First-principles data

monoclinic calcium heptafluorotantalate (P2₁/m, no. 11) by r2SCAN => electron mass (at 4° from the normal to the ab plane) 8.2 m_e, electron mass (at 4° from a) 21 m_e, electron mass (along b) 23 m_e